DFT results

1. hydroxylated MgO(111), with 13.1 bridging OH per nm², after replacing 13.1 OH per nm² by F, reaction OH(surface) + 1/2 F2(g) → F(surface) + 1/2 O2(g) + 1/2 H2(g), 0.92 nm² cell: rev-vdW-DF2//r²SCAN+rVV10 (remark: not checked against measurements) mean reaction energy (from zero up to this coverage) -0.94 eV
2. Au(100) + 3.0 S/nm² (adsorbed on the bare surface), reaction 1/2 S2(g) → S(surface), 1.34 nm² supercell: rev-vdW-DF2//r²SCAN+rVV10 (remark: r2SCAN+rVV10 missed its lab check) mean reaction energy (from zero up to this coverage) -1.38 eV, mean reaction energy (from 0.7 per nm² up to this coverage) -1.40 eV
3. Si(111)-F surface with 1.7 nm⁻² of additional adsorbed F on top of one F per top Si atom, reaction HF(g) → F(surface) + 1/2 H2(g), 1.15 nm² supercell: RPBE//r²SCAN+rVV10 (remark: r2SCAN+rVV10 missed its lab check on metals; a rebuilt layer, which a real surface needn't reach) mean reaction energy (from zero up to this coverage) -0.14 eV
4. 4H-SiC(000-1) with one H on each top C atom, after adsorbing 1.0 HCl per nm², reaction HCl(g) → HCl(surface, split or whole), 0.98 nm² supercell: r²SCAN+rVV10 (remark: this method missed its lab check on metals; a rebuilt layer, which a real surface needn't reach; on the hexagonally stacked one of this polytype's two terraces) mean reaction energy (from zero up to this coverage) -0.54 eV
5. 3.3 H atoms nm⁻² on initially bare Si0.5Ge0.5(100) with p(2×2) buckled dimers, reaction 1/2 H2(g) → H(surface), 1.23 nm² supercell: rev-vdW-DF2//r²SCAN+rVV10 (remark: r2SCAN+rVV10 missed its lab check on metals; one random arrangement of the alloy) mean reaction energy (from zero up to this coverage) -0.64 eV, mean reaction energy (from 1.6 per nm² up to this coverage) -0.68 eV
6. Rh(100) + 3.5 H/nm² (adsorbed on the bare surface), reaction H(g) → H(surface), 1.15 nm² supercell: RPBE//r²SCAN+rVV10 (remark: r2SCAN+rVV10 missed its lab check) mean reaction energy (from zero up to this coverage) -2.65 eV
7. fluorinated m-ZrO2(001) (7.5 bridging F nm⁻²) after exchange of 0.9 O nm⁻² for 2 F apiece, reaction O(surface) + F2(g) → 2 F(surface) + 1/2 O2(g), 1.07 nm² supercell: RPBE//r²SCAN+rVV10 (remark: not checked against measurements; a rebuilt layer, which a real surface needn't reach) mean reaction energy (from zero up to this coverage) -4.30 eV
8. initially bare Ta(110), after adsorbing 1.1 O per nm², reaction O(g) → O(surface), 0.92 nm² cell: rev-vdW-DF2//r²SCAN+rVV10 (remark: r2SCAN+rVV10 missed its lab check) mean reaction energy (from zero up to this coverage) -8.11 eV
9. Ge(100)-(2×1), with one H on each dimer atom, after adsorbing 0.8 HCl per nm², reaction HCl(g) → HCl(surface, split or whole), 1.28 nm² cell: RPBE//r²SCAN+rVV10 (remark: r2SCAN+rVV10 missed its lab check on metals; a rebuilt layer, which a real surface needn't reach) mean reaction energy (from zero up to this coverage) -0.22 eV
10. rearranged fluorinated (0001) surface of hexagonal La2O3, with F, after O → 2 F exchange at 0.8 O per nm², reaction O(surface) + 2 HF(g) → 2 F(surface) + H2O(g), 1.20 nm² supercell: rev-vdW-DF2//r²SCAN+rVV10 (remark: not checked against measurements) mean reaction energy (from zero up to this coverage) -1.62 eV
11. reconstructed, initially clean β-Si3N4(0001) surface with 5.3 adsorbed H atoms per nm², reaction H(g) → H(surface), 1.50 nm² supercell: rev-vdW-DF2//r²SCAN+rVV10 (remark: not checked against measurements; a rebuilt layer, which a real surface needn't reach; its edge-sharing tetrahedra may be unusually reactive) mean reaction energy (from zero up to this coverage) -3.63 eV
12. initially bare CoSi2(111), ending in a Si-Co-Si trilayer, after adsorbing 0.9 O per nm², reaction 1/2 O2(g) → O(surface), 1.10 nm² cell: r²SCAN+rVV10 (remark: not checked against measurements) mean reaction energy (from zero up to this coverage) -2.71 eV
13. Al(100) + 0.8 Br/nm² (adsorbed on the bare surface), reaction Br(g) → Br(surface), 1.27 nm² supercell: rev-vdW-DF2//r²SCAN+rVV10 (remark: r2SCAN+rVV10 missed its lab check) mean reaction energy (from zero up to this coverage) -2.99 eV
14. initially bare Mo(100), after adsorbing 2.5 H per nm², reaction H(g) → H(surface), 0.79 nm² cell: RPBE//r²SCAN+rVV10 (remark: r2SCAN+rVV10 missed its lab check; r2SCAN+rVV10's magnetism here may be an artefact) mean reaction energy (from zero up to this coverage) -2.93 eV
15. Pd(111) + 7.6 Cl/nm² (adsorbed on the bare surface), reaction Cl(g) → Cl(surface), 0.79 nm² supercell: r²SCAN+rVV10 (remark: this method missed its lab check; its electronic state is in doubt; r2SCAN+rVV10's magnetism here may be an artefact) mean reaction energy (from zero up to this coverage) -3.01 eV
16. α-cristobalite SiO2(101) surface, reconstructed and NH2-decorated, after 3.7 NH2/nm² were exchanged for F, reaction NH2(surface) + HF(g) → F(surface) + NH3(g), 1.63 nm² supercell: HSE06//r²SCAN+rVV10 (remark: not checked against measurements; the surface is metastable, as it has a lower form) mean reaction energy (from zero up to this coverage) -0.84 eV, mean reaction energy (from 2.5 per nm² up to this coverage) -0.80 eV
17. W(110) + 1.2 N/nm² (adsorbed on the bare surface), reaction 1/2 N2(g) → N(surface), 0.85 nm² supercell: RPBE//r²SCAN+rVV10 (remark: r2SCAN+rVV10 missed its lab check) mean reaction energy (from zero up to this coverage) -1.54 eV
18. HCl-covered Cu2O(111) (9.7 HCl/nm², initially bare), reaction HCl(g) → HCl(surface, split or whole), 1.24 nm² supercell: r²SCAN+rVV10 (remark: not checked against measurements; a rebuilt layer, which a real surface needn't reach) mean reaction energy (from zero up to this coverage) -1.42 eV, mean reaction energy (from 7.3 per nm² up to this coverage) -1.00 eV
19. Ag(111) + 13.9 S/nm² (adsorbed on the bare surface), reaction H2S(g) → S(surface) + H2(g), 0.86 nm² supercell: RPBE//r²SCAN+rVV10 (remark: r2SCAN+rVV10 missed its lab check; a rebuilt layer, which a real surface needn't reach) mean reaction energy (from zero up to this coverage) 0.19 eV
20. Nb(110) + 3.3 O/nm² (adsorbed on the bare surface), reaction O(g) → O(surface), 0.92 nm² supercell: RPBE//r²SCAN+rVV10 (remark: r2SCAN+rVV10 missed its lab check) mean reaction energy (from zero up to this coverage) -7.42 eV
21. rearranged form of bare C54-TiSi2(001), after adsorbing 7.7 N per nm², reaction NH3(g) → N(surface) + 3/2 H2(g), 1.57 nm² supercell: r²SCAN+rVV10 (remark: not checked against measurements; a rebuilt layer, which a real surface needn't reach) mean reaction energy (from zero up to this coverage) -0.66 eV
22. initially bare NbN(100) after substitution of 10.3 N/nm² by O, reaction N(surface) + 1/2 O2(g) → O(surface) + 1/2 N2(g), 0.78 nm² supercell: RPBE//r²SCAN+rVV10 (remark: not checked against measurements; a rebuilt layer, which a real surface needn't reach) mean reaction energy (from zero up to this coverage) -2.07 eV
23. monolayer MoS2, after adsorbing 2.9 H per nm², reaction H(g) → H(surface), 1.40 nm² cell: r²SCAN+rVV10 (remark: not checked against measurements; a rebuilt layer, which a real surface needn't reach) mean reaction energy (from zero up to this coverage) -1.25 eV
24. initially bare Ir(100), after adsorbing 0.9 O per nm², reaction 1/2 O2(g) → O(surface), 1.18 nm² cell: rev-vdW-DF2//r²SCAN+rVV10 (remark: r2SCAN+rVV10 missed its lab check) mean reaction energy (from zero up to this coverage) -2.06 eV